monoclinic ordered H$_{3}$In$_{0.5}$Ga$_{0.5}$NF$_{3}$ in No. 8, biaxial ε$_{∥}$ = +2%, (001) plane / mBJ / calculated E$_{g}$: 7.8 eV
tetragonal Sn$_{2}$HgBeAs$_{4}$ in No. 82 / DFT-HSE06 / calculated E$_{g}$: 0.5 eV
tetragonal ZrS in No. 129, -1% [100] uniaxial strain / DFT (LDA) / calculated E$_{g}$: 0.0 eV; vs experiment: unstrained ZrS (NaCl type, Fm-3m): band gap = 0 eV (a metal, no gap)
wurtzite MgTe, -1.5% [11$\bar{2}$0] uniaxial strain / r2SCAN+D3(BJ) / calculated E$_{g}$: 3.2 eV; vs experiment: unstrained MgTe (β, wurtzite, P63mc): band gap = 3.49 eV (direct)
orthorhombic Fe$_{2}$TiSi$_{3}$ in No. 65 / DFT (LDA) / calculated E$_{g}$: 0.0 eV
ZnIrF6 in P-31c / DFT-HSE06 (remark: doubtful) / calculated E$_{g}$: 2.0 eV
tetragonal CoRu$_{3}$MoTi$_{3}$ in No. 99, biaxial ε$_{∥}$ = +3%, (100) plane / DFT-HSE06 / calculated E$_{g}$: 0.0 eV
tetragonal Hg$_{3}$SeTe$_{2}$ in No. 119, [100], [001] shear strain component = +1.2% / DFT (LDA) / calculated E$_{g}$: 0.0 eV
tetragonal Co$_{8}$RhPt in No. 83 / DFT-PBEsol / calculated E$_{g}$: 0.0 eV
rhombohedral InZn$_{3}$Y$_{4}$ in No. 166, biaxial ε$_{∥}$ = -2%, (11$\bar{2}$0) plane / DFT-PBEsol / calculated E$_{g}$: 0.0 eV
orthorhombic InGa$_{2}$P$_{2}$As in No. 25 / DFT-PBEsol / calculated E$_{g}$: 0.7 eV
tetragonal Nb$_{5}$Ge$_{3}$, 10 GPa / HSEsol / calculated E$_{g}$: 0.0 eV; vs experiment: Nb5Ge3 (I4/mcm) at ambient pressure: band gap = 0 eV (a metal, no gap)